Computed values

rubidium orthovanadate(310) surface [Pnma] by r2SCAN => E_surf 0.4 J/m2
LiC₃₂O₄N₂H₃₃(001) surface [P1] by r²SCAN+D4 => E_surf 0.2 J/m2
Sr12GdBi10Cu12ScS36 [Pm], (111) surface by r2SCAN (remark: perhaps lowered by a distortion) => E_surf 0.5 J/m2
Ni₂AlSi(202̄3) surface [P6₃/mmc], spin-restricted by r2SCAN => E_surf 2.1 J/m2
Ta₂Re₅GeB₂(210) surface [P4/mbm] by r2SCAN => E_surf 2.9 J/m2
Sc₂AgZn(001) surface [P4/mmm] by r2SCAN => E_surf 1.4 J/m2
Ni₁₃OsZn₆Ga₄(201) surface [P1], spin-restricted by r2SCAN => E_surf 1.7 J/m2
Sc₄Ta₂N₇(110) surface [I4/mmm] by r²SCAN+rVV10 => E_surf 1.5 J/m2
Pd2IrSbTe2 [Pnma], (019) surface by PBEsol (remark: perhaps lowered by a distortion) => E_surf 0.8 J/m2
Sb₃AsS₄Br₃Cl(101̄) surface [P1] by r²SCAN+rVV10 => E_surf 0.2 J/m2
Mg₂CdAs₂(011) surface [Ibca] by r2SCAN => E_surf 0.7 J/m2
K₃BiTe₃(100) surface [P2₁3] by r²SCAN+rVV10 => E_surf 0.3 J/m2
AgCu₉Be₅Si₅Te₂₀(310) surface [I4̄] by r²SCAN+rVV10 (remark: may be polar) => E_surf 0.6 J/m2
Li₂MoTe₂(011̄5) surface [R3̄c] by r²SCAN+rVV10 (remark: perhaps lowered by a distortion) => E_surf 0.4 J/m2
CeThO₄(101̄3) surface [P3̄m1] by r²SCAN+rVV10 => E_surf 1.7 J/m2
MnCo4Ge6 [I-42m], (100) surface by r2SCAN => E_surf 1.3 J/m2